Simulation summary

1. an SnS-type monolayer of SnS, at +4% strain along the zigzag axis with the other axis held, in a form with the polar displacement turned along the zigzag axis, on the polar form's lattice: DFT (PBEsol) (remark: not checked against measurements; the polar form is unstable) total-energy difference E − E(polar) -16.64 meV per 4-atom cell